Calculated properties

Crystal; System; Theory; Remark; Result
a-In–Ga–Zn–O with cation ratio In:Ga:Zn = 2:1:1; "O atom (bonded to 1 In and 2 Zn; 3.80 Å from the defect) at interstitial H (charge -1; as a hydroxyl; nearest metals In at 2.7 Å, In at 2.8 Å, In at 2.9 Å, Ga at 2.9 Å and Ga at 2.9 Å)"; LAK on r²SCAN geometries; "such values missed their lab check; a learned potential made the glass; metals trap two of the electrons, and in HSE06 such forms are almost never as stable as charge +1; includes a lasting rearrangement of the glass; the sign means little, as η is near 1"; ¹⁷O quadrupole coupling constant (C_Q) -3.69 MHz
one Mg atom on free-standing graphene with a divacancy rebuilt as three pentagons and three heptagons; -; HSE06+rVV10 on r²SCAN+rVV10 geometries; not checked against measurements; energy barrier for passing through the monolayer from the landing site 5.73 eV